Computed values

PBEsol predicts that Ta₄N₂PAs (P6̄m2, No. 187) (remark: without LO-TO splitting) has a highest optical phonon frequency at Γ of 516 cm-1.
PBEsol predicts that Tl2Ga2AlAs5 (I-4m2) (remark: without LO-TO splitting) has a highest optical phonon frequency at Γ of 347 cm-1.
r²SCAN gives Si₇Ge (I4̄2m, No. 121) (remark: without LO-TO splitting) a highest optical phonon frequency at Γ of 510 cm-1.
PBEsol predicts that ZrTiPd (P4/mmm) (remark: without LO-TO splitting) has a highest optical phonon frequency at Γ of 279 cm-1.
HSE06+D3(BJ) predicts that HfSnPtSe₆ (R3, No. 146) (under biaxial strain of -2.4% in the (0001) plane) (remark: without LO-TO splitting) has a highest optical phonon frequency at Γ of 252 cm-1.
HSE06 predicts that Mn₂FePb (F4̄3m, No. 216) (remark: not the ground state; without LO-TO splitting) has a highest optical phonon frequency at Γ of 164 cm-1.
PBEsol gives BaGe₂F₆ (Immm, No. 71) (remark: without LO-TO splitting) a highest optical phonon frequency at Γ of 366 cm-1.
PBEsol gives Zr2Se (P63/mmc) (+0.5% biaxial strain in the (11-20) plane) (remark: without LO-TO splitting) a highest optical phonon frequency at Γ of 243 cm-1.
PBEsol gives LaYBi2 (R-3m) (-1% biaxial strain in the (10-10) plane) (remark: without LO-TO splitting) a highest optical phonon frequency at Γ of 160 cm-1.
PET-OMat-S (machine-learned potential) predicts that InHf₄N₄ (I4/m, No. 87) (remark: without LO-TO splitting) has a highest optical phonon frequency at Γ of 535 cm-1.
HSE06 predicts that MgAg₂SnS₄ (P4̄2m, No. 111) ((001) biaxial strain, ε_∥ = -3%, ε_⊥ = 0) (remark: without LO-TO splitting) has a highest optical phonon frequency at Γ of 383 cm-1.
PET-OMat-S (machine-learned potential) gives CaLa₂Te₃ (P3̄m1, No. 164) (shear strain of +5.4% between the [0001] and [11̄00] directions) (remark: without LO-TO splitting) a highest optical phonon frequency at Γ of 193 cm-1.
PBEsol predicts that TiGeO4 (Cmmm) (remark: without LO-TO splitting) has a highest optical phonon frequency at Γ of 808 cm-1.
PET-OMAD-S (machine-learned potential) gives C11b Ti₂Pd (remark: without LO-TO splitting) a highest optical phonon frequency at Γ of 310 cm-1.
EAM (force field) predicts that TiPd2 (I4/mmm) (+2% uniaxial strain along [100]) (remark: without LO-TO splitting) has a highest optical phonon frequency at Γ of 232 cm-1.
PET-OMat-S (machine-learned potential) predicts that NiZrF6 (Fm-3m) (-1.5% biaxial strain in the (001) plane) (remark: without LO-TO splitting) has a highest optical phonon frequency at Γ of 683 cm-1.
HSE06 gives epsilon-titanium(II) oxide (remark: without LO-TO splitting) a highest optical phonon frequency at Γ of 605 cm-1.
PET-OMat-S+D3(BJ) (machine-learned potential) predicts that InSCl (P21/m) (remark: doubtful: it relaxed to a cell whose proportions differ from the given one's by over 8%; without LO-TO splitting) has a highest optical phonon frequency at Γ of 353 cm-1.
SevenNet-l3i5 (machine-learned potential) predicts that CsLiGeF₆ (P312, No. 149) (under biaxial strain of -3% in the (0001) plane) (remark: without LO-TO splitting) has a highest optical phonon frequency at Γ of 581 cm-1.
SevenNet-0 (machine-learned potential) predicts that PdAgNiSn2 (P3m1) (remark: without LO-TO splitting) has a highest optical phonon frequency at Γ of 179 cm-1.
r²SCAN predicts that Os₄Al₃Si (P4/mmm, No. 123) (remark: without LO-TO splitting) has a highest optical phonon frequency at Γ of 385 cm-1.
Stillinger-Weber (force field) gives CdHgZn₂Te₄ (P3m1, No. 156) (remark: without LO-TO splitting) a highest optical phonon frequency at Γ of 268 cm-1.
GAM gives CrB-type scandium monosilicide (-1% uniaxial deformation along [010]) (remark: without LO-TO splitting) a highest optical phonon frequency at Γ of 485 cm-1.
r²SCAN gives Mg₂Pb₂SSe₃ (P3m1, No. 156) (cell parameters taken from Mg₂Cd₂SSe₃) (remark: without LO-TO splitting) a highest optical phonon frequency at Γ of 360 cm-1.